First-principles data

| Formula | Symmetry | System | Method | Remark | sum of F atomic spin populations [electrons] | sum of Ge atomic spin populations [electrons] | sum of H atomic spin populations [electrons] | sum of O atomic spin populations [electrons] |
|---|---|---|---|---|---|---|---|---|
| alpha-quartz GeO2 | P3121 | F on O's site next to interstitial H, charge +1, spin 1/2, about C1 symmetry | PBEsol on HSE06 geometries | this charge is never the stable one | 0.00 | 0.46 | 0.01 | 0.53 |